tetragonal (P42/nmc) HfO2 with Ba on 3.12% of the cation sites and Mo on 3.12% of the cation sites, stress-free, one quasi-random Hf30BaMoO64 cell by HSE06 (remark: the same calculation in r2SCAN+rVV10 missed its lab check; the tetragonal cell is distorted, and is tetragonal only on average; linear only in small fields; functionals disagree widely) -> orientationally averaged static dielectric constant, clamped cell 46.0, smallest principal static relative permittivity, strain-clamped 20.2, intermediate principal static dielectric constant (strain-clamped) 55.5, largest principal low-frequency dielectric constant, clamped (fixed strain) 62.4
gaseous W(OH)4, name: tetrahydroxotungsten by G0W0@ωB97X-D3(BJ)//ωB97X-D3(BJ) (remark: not checked against measurements) -> binding energy of occupied level 7, counted from the highest, with levels of like energy grouped 14.2 eV, binding energy of occupied level 8, counted from the highest, with levels of like energy grouped 16.2 eV, binding energy of occupied level 9, counted from the highest, with levels of like energy grouped 16.6 eV, binding energy of occupied level 10, counted from the highest, with levels of like energy grouped 18.2 eV, binding energy of occupied level 11, counted from the highest, with levels of like energy grouped 30.4 eV, binding energy of occupied level 12, counted from the highest, with levels of like energy grouped 30.9 eV